Simulation summary

| compound | system | method | remark | local magnetic moment on the Ni solute [Bohr magnetons] |
|---|---|---|---|---|
| Ni impurity in the coherent twin boundary (Σ3 [1-10](111) symmetric tilt) of FCC Rh | on Rh sites, solute coverage 1.33 atoms/nm² | DFT (r2SCAN) | the functionals differ on the solute's moment | 0.92 |